Calculated properties

Q: What does HSE06@PBE give for a (11-20)-oriented surface of lithium borocarbide in P63/mmc (d_slab = 5.5 Å)?
A: The ionization energy is 4.4 eV.

Task: estimate the r2SCAN+D3(BJ) result for an isolated sheet of HfSnS4 in P21/m (1L nanosheet).
Answer: ionization energy 6.9 eV

Q: What does HSE06 give for a (10-11) film of ZrGe2O6 (about 12 Å thick (on the ordered crystal's own axes), with S for the outermost O)?
A: The ionization energy is 7.2 eV.

Q: What does HSEsol give for a (0 0 1)-oriented surface of Tl2ReCl2Br4 in C2/m (d_slab = 5.9 Å) (remark: not the ground state)?
A: The ionization energy is 6.8 eV.

Task: estimate the rVV10 result for an isolated sheet of LaAt3 in Cmcm (2L).
Answer: ionization energy 5.5 eV

Task: estimate the PBEsol result for the (010) surface of Rb2LiVS4 in Fddd (6.5 Å film).
Answer: ionization energy 5.1 eV

Q: What does LDA give for an isolated sheet of SnSSe in P63mc (4L) (remark: doubtful)?
A: The ionization energy is 6.6 eV.

Task: estimate the PBEsol result for a (11-20)-oriented surface of In5NAs3Sb in R3m (d_slab = 8.4 Å).
Answer: ionization energy 4.9 eV